Q: What does LDA give for NbSi (space group Cmmm)?
A: The calculated density is 6.602 g/cc, the nearest-neighbor distance averaged over all atoms is 2.572 Å, the a-axis length is 3.495 Å, the lattice parameter b is 4.615 Å, the unit-cell parameter c is 3.774 Å and the mean Nb-site bond distance (CN = 12) is 2.816 Å.